DFT results

PBEsol gives W2Nb [P-3m1] a ρ0λ within the basal plane of 7.842 10⁻¹⁶ Ω m² and a ρλ product along [001] of 8.029 10⁻¹⁶ Ω m².

PBEsol predicts that hcp zinc metal (pressurized to 15 GPa) has a ρ0λ within the basal plane of 11.08 10⁻¹⁶ Ω m² and a ρλ product along [001] of 6.287 10⁻¹⁶ Ω m².

vdW-DF-cx gives ZrHfC [R3m] a ρ0λ within the basal plane of 12.99 10⁻¹⁶ Ω m² and a ρλ product along [001] of 19.70 10⁻¹⁶ Ω m².

BLYP predicts that AlB2-type YB2 [P6/mmm] (at 12 GPa) has a ρ0λ within the basal plane of 10.55 10⁻¹⁶ Ω m² and a ρλ product along [001] of 14.59 10⁻¹⁶ Ω m².

PBEsol predicts that elemental silver ((001) plane strained biaxially by +1.5%, remaining dimensions unchanged) has a ρ0λ within the basal plane of 8.483 10⁻¹⁶ Ω m², a ρλ product along [001] of 8.516 10⁻¹⁶ Ω m², an E(ε) − E(0) of 5.284 meV/atom and a half-trace of the in-plane stress tensor (compression negative) of 3.374 GPa.

PBEsol predicts that δ′-niobium mononitride [P63/mmc] has a ρ0λ within the basal plane of 23.90 10⁻¹⁶ Ω m² and a ρλ product along [001] of 16.05 10⁻¹⁶ Ω m².

r2SCAN gives D022 Pd3Nb a ρ0λ within the basal plane of 11.68 10⁻¹⁶ Ω m² and a ρλ product along [001] of 19.25 10⁻¹⁶ Ω m².

PBEsol predicts that MoCoSi4 [P4/mmm] has a ρ0λ within the basal plane of 16.57 10⁻¹⁶ Ω m², a ρλ product along [001] of 30.68 10⁻¹⁶ Ω m², a ν_VRH of 0.236, a polycrystalline longitudinal sound velocity of 8.037 km s⁻¹, a polycrystalline shear wave velocity of 4.722 km s⁻¹ and a Debye temperature from elastic wave velocities of 672.2 K.

r2SCAN gives Ir2AgNi [P4/mmm] (using the NiAgCu2 cell parameters) a ρ0λ within the basal plane of 4.599 10⁻¹⁶ Ω m² and a ρλ product along [001] of 5.218 10⁻¹⁶ Ω m².

PBEsol predicts that HfTiB2 [P4/mmm] (on the lattice of HfTiC2) has a ρ0λ within the basal plane of 6.210 10⁻¹⁶ Ω m² and a ρλ product along [001] of 6.161 10⁻¹⁶ Ω m².

r2SCAN predicts that NbHf2CN2 [P3m1] has a ρ0λ within the basal plane of 7.921 10⁻¹⁶ Ω m², a ρλ product along [001] of 14.96 10⁻¹⁶ Ω m², a ν_VRH of 0.227, a polycrystalline longitudinal sound velocity of 6.639 km s⁻¹, a polycrystalline shear wave velocity of 3.946 km s⁻¹ and a Debye temperature from elastic wave velocities of 574.8 K.

PW91 predicts that hexagonal close-packed zirconium has a ρ0λ within the basal plane of 15.05 10⁻¹⁶ Ω m² and a ρλ product along [001] of 9.375 10⁻¹⁶ Ω m².

r2SCAN gives titanium mononitride (-1% strain applied along the [111] axis) a ρ0λ within the basal plane of 6.015 10⁻¹⁶ Ω m², a ρλ product along [001] of 5.891 10⁻¹⁶ Ω m², an E(ε) − E(0) of 1.294 meV/atom and a uniaxial tensile stress (negative in compression) of -4.516 GPa.

PBEsol gives Al2Ti [I4/mmm] a ρ0λ within the basal plane of 12.27 10⁻¹⁶ Ω m² and a ρλ product along [001] of 13.79 10⁻¹⁶ Ω m².

PBEsol gives body-centered cubic metallic lithium (-3% (001) biaxial strain) a ρ0λ within the basal plane of 9.384 10⁻¹⁶ Ω m², a ρλ product along [001] of 9.377 10⁻¹⁶ Ω m², an E(ε) − E(0) of 0.088 meV/atom and a half-trace of the in-plane stress tensor (compression negative) of -0.058 GPa.

r2SCAN predicts that fluorite-type Ga2Au (+2.4% strain applied along the [001] axis) has a ρ0λ within the basal plane of 10.95 10⁻¹⁶ Ω m², a ρλ product along [001] of 9.486 10⁻¹⁶ Ω m², an E(ε) − E(0) of 0.121 meV/atom and a uniaxial tensile stress (negative in compression) of 0.348 GPa.

PBEsol predicts that AlCuRu2 [I-4m2] (using the Ag2CuAl cell parameters) has a ρ0λ within the basal plane of 10.40 10⁻¹⁶ Ω m² and a ρλ product along [001] of 15.18 10⁻¹⁶ Ω m².

PBEsol gives dibarium nitride [R-3m] ((0001) plane strained biaxially by +3%, remaining dimensions unchanged) a ρ0λ within the basal plane of 24.80 10⁻¹⁶ Ω m², a ρλ product along [001] of 96.89 10⁻¹⁶ Ω m² and a half-trace of the in-plane stress tensor (compression negative) of 1.799 GPa.

PBEsol gives tetragonal LaC2 [I4/mmm] (-1.2% biaxial strain in the (001) plane) a ρ0λ within the basal plane of 13.56 10⁻¹⁶ Ω m², a ρλ product along [001] of 9.756 10⁻¹⁶ Ω m², an E(ε) − E(0) of 3.597 meV/atom and a half-trace of the in-plane stress tensor (compression negative) of -2.978 GPa.

PBEsol gives α-Ti [P63/mmc] a ρ0λ within the basal plane of 12.40 10⁻¹⁶ Ω m² and a ρλ product along [001] of 9.825 10⁻¹⁶ Ω m².

r2SCAN predicts that Al2RhTi [P3m1] (using the TiAgAl2 cell parameters) has a ρ0λ within the basal plane of 9.357 10⁻¹⁶ Ω m² and a ρλ product along [001] of 13.45 10⁻¹⁶ Ω m².

PBEsol predicts that γ-molybdenum monocarbide has a ρ0λ within the basal plane of 15.17 10⁻¹⁶ Ω m² and a ρλ product along [001] of 18.43 10⁻¹⁶ Ω m².

PBEsol gives hcp Mg [P63/mmc] (-1.5% biaxial strain in the (0001) plane) a ρ0λ within the basal plane of 10.03 10⁻¹⁶ Ω m², a ρλ product along [001] of 8.501 10⁻¹⁶ Ω m², an E(ε) − E(0) of 0.946 meV/atom and a half-trace of the in-plane stress tensor (compression negative) of -0.592 GPa.

PBEsol gives B2 RhAl [Pm-3m] (-1.5% uniaxial strain along [111], other dimensions held) a ρ0λ within the basal plane of 16.88 10⁻¹⁶ Ω m², a ρλ product along [001] of 17.20 10⁻¹⁶ Ω m², an E(ε) − E(0) of 3.658 meV/atom and a uniaxial tensile stress (negative in compression) of -6.047 GPa.